Calculated properties

Q: What does r2SCAN+rVV10 on rescaled r2SCAN geometries give for Cl trapped at a vacancy in Mo [Im-3m] (Cl next to 9 Mo, including the vacancy's formation, Cl taken from HCl with release of H2) (remark: not checked against measurements)?
A: The solution energy E_sol excluding zero-point energy is 3.99 eV and the E_sol incl. r2SCAN ZPE is 3.98 eV.

Task: estimate the RPBE on rescaled r2SCAN geometries result for hydrogen trapped by the tantalum vacancy in Ta2C [P-3m1, #164] (H adjacent to 3 Ta, relative to the vacancy-free host and H2 gas, pure Ta as reservoir for the removed Ta) (remark: not checked against measurements).
Answer: solution energy E_sol excluding zero-point energy 4.26 eV and E_sol incl. r2SCAN ZPE 4.33 eV

Q: What does PBEsol on r2SCAN geometries give for an extra Mo atom in silicon-rich hydrogenated amorphous silicon nitride (SiN:H) with 13% H (charge +4, Fermi level at mid-gap, mean over cells' lowest sites) (remark: not checked against measurements; the glass is a bond-switching model; charge or spin leaves the guest in some cells; this method may prefer other sites)?
A: The solution energy relative to bulk Mo is 7.83 eV and the dissolution energy with respect to a free Mo atom is 0.72 eV.

Task: estimate the PBEsol on r2SCAN geometries result for Pt on Ta's site in TaSi2 [P6222] (remark: not checked against measurements).
Answer: Pt impurity formation energy, referenced to bulk Pt and bulk Ta 1.81 eV

Task: estimate the PBEsol on r2SCAN geometries result for an interstitial Cd solute atom in hydrogen-containing amorphous silicon nitride (SiN:H, 20% H) (total cell charge 0, mean over cells of the lowest-energy site) (remark: not checked against measurements; the glass is a bond-switching model; the glass settled further in some cells).
Answer: solution energy relative to bulk Cd 1.28 eV and dissolution energy with respect to a free Cd atom 0.08 eV

Task: estimate the PBEsol on r2SCAN geometries result for an Al atom inserted into amorphous Cu50Zr50 (starting positions at the largest voids, after relaxation, mean over sites) (remark: not checked against measurements; a learned potential made the glass).
Answer: solution energy relative to bulk Al -0.19 eV

Task: estimate the r²SCAN result for an extra Pt atom in amorphous Ta36Si14N50 (relaxed from the largest voids, mean over sites) (remark: not checked against measurements; a learned potential made the glass; the glass settled further at some sites).
Answer: solution energy relative to bulk Pt 0.20 eV

Task: estimate the PBE0-D3(BJ) on r2SCAN+rVV10 geometries result for one N2 molecule in Al2O3 glass (lowest-energy site in one cell, centered 2.16 Å from the nearest atom of the pristine glass, shortest contact N–O 2.36 Å) (remark: not checked against measurements; a learned potential made the glass; for the intact gas, which may also react with the glass).
Answer: energy of solution from the gas phase (negative if energetically favourable) 0.92 eV

Q: What does RPBE on r2SCAN geometries give for a gallium substitutional on aluminum in TiAl3 [I4/mmm, #139] (energetically preferred inequivalent site, rich-limit μ set by the bulk elements or by vacancies forming spontaneously, secondary compounds excluded) (remark: not checked against measurements)?
A: The dissolution energy of Ga from bulk Ga (Ti-rich) is -0.52 eV and the dissolution energy of Ga from bulk Ga (Al-rich) is -0.01 eV.

Task: estimate the PBE0-D3(BJ) on r2SCAN+rVV10 geometries result for one CH4 molecule in amorphous silicon oxycarbide with 9% C and no H (modelled as Si42C10O64) (at one cell's lowest site, centred 3.35 Å from the nearest atom of the undisturbed glass, closest contact H to O 3.01 Å) (remark: not checked against measurements; the glass is a bond-switching model).
Answer: energy of solution from the gas phase (negative if energetically favourable) -0.37 eV

Task: estimate the PBEsol on r2SCAN geometries result for Cu on N's site in Ta4N5 [I4/m] (the lowest of the inequivalent sites, rich limits set by the pure elements or spontaneous vacancies, ignoring other compounds) (remark: not checked against measurements).
Answer: dissolution energy of Cu from bulk Cu (Ta-rich) 1.43 eV and dissolution energy of Cu from bulk Cu (N-rich) 3.70 eV

Task: estimate the r²SCAN result for the fluorine interstitial in Ni3Si [Pm-3m, #221] (F absorbed from F2 gas into its preferred site, coordinated to 1 Si and 3 Ni) (remark: not checked against measurements).
Answer: solution energy E_sol excluding zero-point energy 1.72 eV and E_sol (with ZPE) 1.77 eV